We ran r2SCAN+rVV10 on the reaction tBuCOOH → O2CtBu* + H* (by O-H scission, opening one of the surface's Si-O bonds; tBuCOOH = pivalic acid) on non-crystalline SiO2 with 4.1 surface OH groups per square nanometer (1.45 nm² supercell) (remark: one patch of a glass that a learned potential made; the slab has a lower form) and found that its H-O distance at the transition state (a bond that the reaction forms) is 0.98 Å, its O-Si distance at the transition state (a bond that the reaction forms) is 1.65 Å, its O-H distance at the transition state (a bond that the reaction breaks) is 2.22 Å, its O-Si distance at the transition state (a bond that the reaction breaks) is 2.15 Å and its lower bound on the transition state's imaginary frequency is 50 cm-1.